| compound | space group | theory | result | experimental value |
|---|---|---|---|---|
| In2Te | P-3m1 | HSE06+D3 | density 6.90 g/cm³; energy relative to competing phases 45 meV/atom | In2Te (phase not stated): density 6.47 g/cm³ |
| N3ReSr | C2/c | r2SCAN+rVV10 | density 6.33 g/cm³; energy relative to competing phases 25 meV/atom; E_coh 5.58 eV per atom | - |
| Sc2SO6 | P212121 | r²SCAN | density 4.05 g/cm³; energy relative to competing phases 307 meV/atom; E_coh 5.65 eV per atom | - |
| GaO9V3 | C2/m | r2SCAN+U | density 3.95 g/cm³; energy relative to competing phases 40 meV/atom | - |